{"formula": "gaseous [Sc(NCO)3]2", "xc": "PBE0-D3(BJ)", "shortest Sc-N distance (centre to ligand) [Å]": 1.971, "longest Sc-N distance (centre to ligand) [Å]": 2.169, "intrinsic atomic orbital charge on the central Sc [e]": 1.44, "Bader charge on the central Sc [e]": 2.11, "distance between the two central atoms [Å]": 3.292}